Simulation summary

Compound  Space group  Theory  rms vibrational amplitude of gadolinium along a single axis at T = 0 K [Å]  rms vibrational amplitude of zirconium along a single axis at T = 0 K [Å]  rms vibrational amplitude of oxygen along a single axis at T = 0 K [Å]
triclinic Gd₄Zr₃O₁₂  P1̄  DFT (r2SCAN)  0.030  0.033  0.055